Calculated properties

LAK + Landauer transport gives Ti at the (11-21)[1-100] symmetric tilt grain boundary in hcp Ru (substituting for Ru, 4.77 solute atoms per nm²) (remark: the same calculation in r2SCAN missed its lab check on pure metals' clean boundaries; may not be converged) a specific resistance added to the clean boundary's of 0.254 fΩ m², a specific resistance of 0.652 fΩ m², a mean electron reflection probability of 50.6 % and a Landauer conductance per area of 0.7769 ×10¹⁵ S/m².

PBEsol + Landauer transport gives P at the Σ7 (321)[-111] symmetric tilt grain boundary in bcc W (interstitial, 5.32 solute atoms per nm²) (remark: the same calculation in r2SCAN missed its lab check on pure metals' clean boundaries; may not be converged) a specific resistance added to the clean boundary's of 0.61 fΩ m², a specific resistance of 1.72 fΩ m², a mean electron reflection probability of 61.1 % and a Landauer conductance per area of 0.3559 ×10¹⁵ S/m².

r²SCAN + Landauer transport gives Sc substituting for Al at the Σ11 (113)[1-10] symmetric tilt grain boundary in L12 Al3Sc (areal solute density 1.81 atoms/nm²) (remark: this method missed its lab check on pure metals' clean boundaries; may not be converged) a specific resistance added to the clean boundary's of -0.1 fΩ m², a specific resistance of 1.64 fΩ m², a mean electron reflection probability of 48.4 % and a Landauer conductance per area of 0.2954 ×10¹⁵ S/m².

PBEsol + Landauer transport gives Mg at the Σ5 (210)[001] symmetric tilt grain boundary in fcc Rh (substituting for Rh, 1.24 solute atoms per nm²) (remark: the same calculation in r2SCAN missed its lab check on pure metals' clean boundaries; may not be converged) a specific resistance added to the clean boundary's of 0.061 fΩ m², a specific resistance of 0.379 fΩ m², a mean electron reflection probability of 47.0 % and a Landauer conductance per area of 1.240 ×10¹⁵ S/m².

PBEsol + Landauer transport predicts that C interstitial at the asymmetric Σ23 (5 $\bar{1}$4 3)/($\bar{5}$ $\bar{1}$3 6) grain boundary in bcc Mo (40.5° misorientation) (site at rank 61 of 82 in descending stability according to a machine-learned interatomic potential, solute atoms per area 0.66 nm⁻²) (remark: the same calculation in r2SCAN missed its lab check on pure metals' clean boundaries) has a specific resistance added to the clean boundary's of 0.041 fΩ m², a specific resistance of 0.932 fΩ m², a mean electron reflection probability (incident from the (5 -14 3) grain) of 54.2 %, a mean electron reflection probability (incident from the (-5 -13 6) grain) of 53.7 % and a Landauer conductance per area of 0.5785 ×10¹⁵ S/m².

LAK + Landauer transport predicts that interstitial O at the (110) twin boundary in MnP-type NiSi (1.47 solute atoms per nm²) (remark: the same calculation in r2SCAN missed its lab check on pure metals' clean boundaries; may not be converged) has a specific resistance added to the clean boundary's of 0.55 fΩ m², a specific resistance of 1.73 fΩ m², a mean electron reflection probability of 51.0 % and a Landauer conductance per area of 0.2939 ×10¹⁵ S/m².

r²SCAN + Landauer transport gives a CsCl-type NiAl bicrystal with Si-for-Ni substitution at its Σ5 (210)[001] symmetric tilt boundary (areal solute density 2.73 atoms/nm²) (remark: this method missed its lab check on pure metals' clean boundaries; may not be converged) a specific resistance added to the clean boundary's of 0.202 fΩ m², a specific resistance of 1.02 fΩ m², a mean electron reflection probability of 50.9 % and a Landauer conductance per area of 0.4993 ×10¹⁵ S/m².

LAK + Landauer transport gives titanium at the Σ3 (111) coherent twin boundary with a [1$\bar{1}$0] tilt axis in fcc copper (substituted for Cu, areal solute concentration 3.01 atoms/nm²) (remark: the same calculation in r2SCAN missed its lab check on pure metals' clean boundaries; the solute hardly binds there; the solute's site lies off the boundary plane; may not be converged) a specific resistance added to the clean boundary's of 0.496 fΩ m², a specific resistance of 0.521 fΩ m², a mean electron reflection probability of 36.8 % and a Landauer conductance per area of 0.7054 ×10¹⁵ S/m².

PBEsol + Landauer transport gives Ni substituting for Mo at the (112)[1-10] symmetric tilt grain boundary in C11b MoSi2 (2.44 solute atoms per nm²) (remark: the same calculation in r2SCAN missed its lab check on pure metals' clean boundaries; may not be converged; sensitive to the cell, as the crystal has few channels) a specific resistance added to the clean boundary's of 14.4 fΩ m², a specific resistance of 28.1 fΩ m², a mean electron reflection probability of 80.3 % and a Landauer conductance per area of 0.02852 ×10¹⁵ S/m².

LAK + Landauer transport gives interstitial H solute at the θ-CuAl$_{2}$ symmetric tilt grain boundary with boundary plane (112) and tilt axis [1$\bar{1}$0] (areal solute density 1.21 atoms/nm²) (remark: the same calculation in r2SCAN missed its lab check on pure metals' clean boundaries; may include another fault beside the boundary; a lower structure may exist; may not be converged) a specific resistance added to the clean boundary's of 0.059 fΩ m², a specific resistance of 0.671 fΩ m², a mean electron reflection probability of 39.6 % and a Landauer conductance per area of 0.5890 ×10¹⁵ S/m².

PBEsol with spin–orbit coupling + Landauer transport gives Si at the grain boundary of a Σ7 (321)[$\bar{1}$11] symmetric tilt bicrystal of fcc Ir (substituted for Ir, areal solute concentration 3.62 atoms/nm²) (remark: the same calculation in r2SCAN missed its lab check on pure metals' clean boundaries; the solute changed the boundary's structure; the functionals differ widely on the added resistance; may not be converged) a specific resistance added to the clean boundary's of -0.025 fΩ m², a specific resistance of 0.718 fΩ m², a mean electron reflection probability of 57.8 % and a Landauer conductance per area of 0.8056 ×10¹⁵ S/m².

PBEsol + Landauer transport gives Sn substituting for Ru at the Σ3 (112)[1-10] symmetric tilt grain boundary in CsCl-type RuAl (4.59 solute atoms per nm²) (remark: the same calculation in r2SCAN missed its lab check on pure metals' clean boundaries; the solute changed the boundary's structure; may not be converged) a specific resistance added to the clean boundary's of 1.21 fΩ m², a specific resistance of 1.83 fΩ m², a mean electron reflection probability of 71.4 % and a Landauer conductance per area of 0.3903 ×10¹⁵ S/m².